{"compound": "Cu2NiCo", "space_group": "Pmm2, #25", "system": "-1% [100] uniaxial strain", "method": "MACE-MPA-0 (machine-learned potential)", "energy relative to the unstrained cell [meV/atom]": 0.695, "uniaxial stress, positive in tension [GPa]": -1.993}
{"compound": "BiSbSeTe2", "space_group": "R3m, #160", "system": "biaxial ε_∥ = +2.4%, (0001) plane", "method": "PBE+D3(BJ)", "energy relative to the unstrained cell [meV/atom]": 7.673, "mean in-plane stress, positive in tension [GPa]": 1.634}